We ran r²SCAN on Cs2CaMgAg2S4 (space group C222) and found that its formation energy is -1.3 eV/atom.

When Zn3Cd2S4Te (space group R3m) is calculated with PBEsol, the formation energy is -0.6 eV/atom.

We ran PBEsol on VNbTaO6 (space group P42nm) (spins ferromagnetic) and found that its formation energy is -2.7 eV/atom.

When Al4Mn3PdY2 (space group P-4m2) is calculated with r²SCAN, the formation energy is -0.4 eV/atom.

We ran r²SCAN on Ni2VSi (space group Pmc21) and found that its formation energy is -0.3 eV/atom.

We ran HSE06 on MoZrSi2C4 (space group P3m1) and found that its formation energy is 0.2 eV/atom.

We ran r²SCAN on LaLuN2 (space group P4/mmm) (remark: doubtful) and found that its formation energy is -1.7 eV/atom.

We ran SevenNet-l3i5 (machine-learned potential) on SiSe3 (space group P21/m) (remark: doubtful: it includes the strain energy of another functional's geometry) and found that its formation energy is -0.1 eV/atom.

When RuMoSi (space group P-6m2) is calculated with OFR2, the formation energy is -0.3 eV/atom.

We ran PET-OMat-S (machine-learned potential) on BaPdNiAl5 (space group Imm2) and found that its formation energy is -0.5 eV/atom.

We ran r²SCAN on tetragonal Mo2B (space group I4/mcm) and found that its formation energy is -0.3 eV/atom. Measurements on Mo2B (I4/mcm) find a formation enthalpy of -106.8 kJ/mol (tetragonal).

We ran WC on Al3Ga2InP6 (space group P3m1) and found that its formation energy is -0.4 eV/atom.

When Ti2MnCdC (space group P4/mmm) is calculated with r²SCAN (remark: doubtful: a missing or small moment may come from starting with too little spin, or none), the formation energy is -0.3 eV/atom.

We ran rev-vdW-DF2 on Hf2TaS4Se2 (space group P3m1) and found that its formation energy is -1.3 eV/atom.

We ran r²SCAN on AuLiSe (space group Cmcm) and found that its formation energy is -0.7 eV/atom.

We ran vdW-DF-C09 on CaLi2Ge (space group Fm-3m) and found that its formation energy is -0.5 eV/atom.